Calculated properties

compound & space group & system & method & result \\
\hline
SrCaZnP2 & Cmc21 & lutetium substituting for strontium (Lu_Sr), 1 out of 6 & r2SCAN meta-GGA & lattice parameter a 4.137 Å; b 15.95 Å; lattice parameter c 6.953 Å; mean distance between the dopant and its 5 nearest neighbours 2.882 Å; volumetric strain based on volume per atom -1.981 % \\
MoReSe4 & Pmmn & - & r2SCAN+D3(BJ) & lattice parameter a 3.263 Å; b 13.01 Å; lattice parameter c 5.742 Å; crystallographic density D_x 8.146 g/cm³; mean nearest-neighbour distance 2.501 Å; avg. interlayer spacing 6.507 Å \\
MoAl5 & P6322 & antimony substituting for molybdenum (Sb_Mo), 1 out of 8 & r2SCAN meta-GGA & lattice parameter a 4.903 Å; lattice parameter c 8.940 Å; mean distance between the dopant and its 12 nearest neighbours 2.926 Å; volumetric strain based on volume per atom 2.471 % \\
Sn3Ge3Se2Te4 & P1 & aluminum substituting for germanium (Al_Ge) (site 3 of 3), 1 out of 6 & rVV10 & lattice parameter a 4.338 Å; b 7.479 Å; lattice parameter c 11.80 Å; mean distance between the dopant and its 6 nearest neighbours 2.996 Å; volumetric strain based on volume per atom -1.357 % \\
Fe7B3 & P63mc & P substituting for B, 1 in 12 & DFT (PBEsol) & lattice parameter a 7.035 Å; lattice parameter c 4.301 Å; mean distance between the dopant and its 6 nearest neighbours 2.145 Å; volumetric strain based on volume per atom 1.919 % \\
Heusler Co2MnGa & - & gold substituting for gallium (Au_Ga), 1 out of 8 & r2SCAN meta-GGA & lattice parameter a 5.726 Å; mean distance between the dopant and its 8 nearest neighbours 2.525 Å; volumetric strain based on volume per atom 2.585 % \\
ordered SrMg0.5Zn0.5 & R3m & calcium substituting for magnesium (Ca_Mg), 1 out of 7 & DFT (PBEsol) & lattice parameter a 4.775 Å; lattice parameter c 22.65 Å; mean distance between the dopant and its 3 nearest neighbours 2.905 Å; volumetric strain based on volume per atom 1.668 % \\
HfZrAg & I4mm & - & r2SCAN meta-GGA & lattice parameter a 3.237 Å; lattice parameter c 11.96 Å \\